Crystal; Case; Method; Remark; Energy of the crystal that it was cut from relative to the bulk monoclinic (P21/c) phase [meV per cation]
vacuum-separated HfO2 (011) slab containing 16 cation planes and constructed from the non-centrosymmetric orthorhombic structure (space group Pca2_1); polar axis [001], no adsorbates, faces labeled by the initial (as-cut) polarization direction; r2SCAN+rVV10; not checked against measurements; 44.8
vacuum-separated Hf0.5Zr0.5O2 (001) slab containing 2 cation planes and constructed from the non-centrosymmetric orthorhombic structure (space group Pca2_1); polar c axis, alternating Hf/Zr layers, bare surfaces named for the polarization before relaxation; r2SCAN+rVV10; not checked against measurements; 39.3